Simulation summary

## α-cristobalite SiO2(101) with a single-silanol density of 4.9 nm⁻², band of the Si-O stretch of OH bonded to Si (mixed with the bend of OH bonded to Si; motion of the slab's own bonds; 5 modes per cell) at the reacting site before the step O-H* + Hf(NEt2)4 → O-Hf(NEt2)3* + HNEt2, 1.6 nm² per periodic cell
PBEsol results
remark: not checked against measurements
IR intensity per cell from the dynamic dipole normal to the surface: 300 km/mol